- WRuO4 (space group Cmmm): DFT (PBEsol) lowest optical-branch frequency at the BZ center (negative for an imaginary mode) 131.2 cm-1
- rhombohedral MnNiS2 (space group R-3m): DFT-LDA lowest optical-branch frequency at the BZ center (negative for an imaginary mode) 97.90 cm-1
- trigonal MnNiSeTe (space group P3m1): PET-OMat-S (machine-learned potential) lowest optical-branch frequency at the BZ center (negative for an imaginary mode) 95.89 cm-1
- trigonal Ta2NbC3 (space group P-3m1): PET-OMat-S (machine-learned potential) lowest optical-branch frequency at the BZ center (negative for an imaginary mode) 85.92 cm-1
- orthorhombic CdHgZnS3 (space group Imm2): DFT-LDA lowest optical-branch frequency at the BZ center (negative for an imaginary mode) 32.25 cm-1
- tetragonal NiCuAl2 (space group P4/mmm): DFT (PBE) lowest optical-branch frequency at the BZ center (negative for an imaginary mode) 144.0 cm-1
- monoclinic TaMnGe4 (space group C2/m): PET-OMat-S (machine-learned potential) lowest optical-branch frequency at the BZ center (negative for an imaginary mode) 120.0 cm-1
- trigonal ZrWC (space group P3m1): DFT (PBEsol) lowest optical-branch frequency at the BZ center (negative for an imaginary mode) 132.5 cm-1
- orthorhombic ordered HgSe0.4Te0.6 (space group Imm2): DFT (PBE) lowest optical-branch frequency at the BZ center (negative for an imaginary mode) 16.79 cm-1
- rhombohedral ordered TiPtGe0.5Si0.5 (space group R3m): PET-OMat-S (machine-learned potential) lowest optical-branch frequency at the BZ center (negative for an imaginary mode) 80.61 cm-1
- monoclinic ordered Ga0.4Al0.6As0.4Sb0.6 (space group Cm): PET-OMAD-S (machine-learned potential) lowest optical-branch frequency at the BZ center (negative for an imaginary mode) 49.82 cm-1
- GeBi2S2Te2 (space group R3m): DFT-LDA lowest optical-branch frequency at the BZ center (negative for an imaginary mode) 39.38 cm-1
- orthorhombic ordered W0.5Mo0.5Si2 (space group Cmmm): DFT (PBE) lowest optical-branch frequency at the BZ center (negative for an imaginary mode) 171.9 cm-1
- TiTaAl2 (space group Pmmm): DFT (PBEsol) lowest optical-branch frequency at the BZ center (negative for an imaginary mode) 92.16 cm-1
- rhombohedral Hg2AsI (space group R3m): PET-OMAD-S (machine-learned potential) lowest optical-branch frequency at the BZ center (negative for an imaginary mode) 21.25 cm-1
- graphite (C) (space group P63/mmc), 2D sheet, 2 layers: rev-vdW-DF2 lowest optical-branch frequency at the BZ center (negative for an imaginary mode) 32.01 cm-1